Simulation summary

La4Co2Ag5 in P2/m was studied in r2SCAN, where its DOS(E_F) equals 0.71 per eV per atom. Within r2SCAN, Ca4Y3ScSe8 in No. 166 is found to have a DOS(E_F) of 0.43 per eV per atom. NiPd14Cu in No. 38 was studied in r2SCAN, where its DOS(E_F) equals 1.01 per eV per atom. Li3In2 in No. 166 was studied in r2SCAN, where its DOS(E_F) equals 0.20 per eV per atom. V5Mn4Ir in No. 123 was studied in r2SCAN, where its DOS(E_F) equals 0.58 per eV per atom. Ce2FeIr3Si4 in No. 115 was studied in r2SCAN, where its DOS(E_F) equals 0.45 per eV per atom. Within r2SCAN, LaFe9Al2 in No. 127 is found to have a DOS(E_F) of 0.79 per eV per atom. Within r2SCAN+rVV10, Y6P2Te3Se in No. 12 is found to have a DOS(E_F) of 0.32 per eV per atom.